Calculated properties

crystal & system & functional & remark & result \\
\hline
Nb-N bond breaking by aqueous HF etchant on surface-oxidized Nb nitride (surface cluster model NbO(OH)2-NHNbO(OH)2) & 3 additional explicit water molecules, 1 M etchant, pathway in which the metal first binds the incoming group & ωB97M-V/C-PCM//B3LYP-D4 & this method missed its lab check; in ωB97M-V/SMD it lies below a neighboring minimum, so is no barrier from that side; includes the metal's uptake of water; the metal may hold too few waters; forms with a further bridge, which can be much lower, were left out & Gibbs free energy of the second transition state (H transfer) relative to the separated reactants at 25 °C -88.5 kJ mol⁻¹ \\
interstitial H near the interface of SiO2 on the polar faces of 4H-SiC (model 3) & 4.9 Å into the 4H-SiC from interface 1, the Si face, (0001), of 4H-SiC against SiO2, bonded to 1 C + 1 Si at charge +1, bonded to 3 Si at charge -1, Fermi level at the VBM of 4H-SiC, against H2 molecules & HISS & one site in one model; not checked against measurements & ΔH$_{f}$ (q = +1) 0.30 eV; ΔH$_{f}$ (q = 0) 3.14 eV; ΔH$_{f}$ (q = -1) 4.67 eV \\
amorphous In-Ga-Zn-O (In:Ga:Zn = 3:1:2) & Zn atom (neighbours O at 1.91, 1.91, 2.09 and 2.21 Å; nearest metal Ga at 3.12 Å; 2.15 Å from the defect) at an O vacancy (charge +2; the missing O was bonded to 2 In and 1 Zn; nearest metals Zn at 2.2 Å, In at 2.3 Å, In at 2.4 Å, Zn at 2.7 Å and In at 3.0 Å) & r2SCAN & not checked against measurements; a learned potential made the glass; includes a lasting rearrangement of the glass; without the cell's charged background, about 0.2 eV higher per unit of positive charge; with the core hole its sign may differ & Zn 1s XPS binding energy shift (initial-state approximation) referenced to the mean of all Zn sites in the defect-free film 0.20 eV; initial-state Zn 1s core-level binding energy shift relative to the same atom in the defect-free structure 0.57 eV \\
layered hexagonal AlN co-doped with 8.33 cat% Ga and 8.33 cat% La, held flat & cell and ions relaxed to zero stress, single Al$_{40}$Ga$_{4}$La$_{4}$N$_{48}$ SQS cell & r2SCAN & the same calculation in HSE06 missed its lab check & computed E$_{g}$ (counting any defect levels) 2.76 eV \\
TiN(111) with the next N layer sites fully taken by O and one third of the O capped with H & band of the antisymmetric Ti-O stretch of O bonded to Mo and three Ti (one mode per cell) at the reacting site after the step O-H* + MoO2Cl2 → O-MoO2Cl* + HCl, 0.9 nm² surface cell & rev-vdW-DF2 & an idealized termination; the product may have lower forms & average bond length for the stretching mode 2.133 Å \\
non-crystalline GeS$_{2}$ & one CO2 molecule, site of lowest insertion energy in one supercell, nearest atom of the unperturbed glass 2.73 Å from its center, tightest contact O–S 2.97 Å & r2SCAN+rVV10 & not checked against measurements; a learned potential made the glass & solution energy (relative to the free gas, negative if bound) -0.30 eV; ZPE correction to the solution energy 0.02 eV \\
low-density a-InGaZnO$_{4}$ (ρ = 5.24 g/cm³) & Ga atom (with a share of the trapped electrons; neighbours O at 1.90, 1.91 and 1.96 Å; nearest metal Zn at 2.47 Å; 1.47 Å from the defect) at an O vacancy holding one H (charge -1; as H on metal; the missing O was bonded to 1 In, 1 Ga and 1 Zn; nearest metals Ga at 1.5 Å, Zn at 1.7 Å, In at 2.3 Å, Zn at 3.0 Å and Zn at 3.3 Å) & LAK on r2SCAN geometries & such values missed their lab check; a learned potential made the glass; it may ionize in a larger cell; metals trap two of the electrons, and in HSE06 such forms are almost never as stable as charge +1; the sign means little, as η is near 1 & quadrupole interaction constant C_Q of the ⁷¹Ga nucleus 26.9 MHz; asymmetry η$_{Q}$ of the quadrupole coupling tensor 1 \\
breaking of the Mo-O bond in a cluster model of MoO$_{3}$, MoO$_{2}$(OH)-OMoO$_{2}$OH, on reaction with H$_{3}$PO$_{4}$ in the aqueous phase & 1 further explicit water, etchant at 1 M, pathway in which the metal is attacked first by the new group & r2SCAN-D4/SMD//B3LYP-D4 & this method missed its lab check; the change with temperature is unreliable; the metal has fewer neighbors than in many solids, so may react far more easily than its film; the metal may hold too few waters; ωB97M-V's barriers on metals are below measured ones; forms with a further bridge, which can be much lower, were left out & log10(k$_{Eyring}$/s⁻¹) per bond at 80 °C with 1 mol/L etchant 8.7; log10(k$_{Eyring}$/s⁻¹) per bond at 160 °C with 1 mol/L etchant 8.3 \\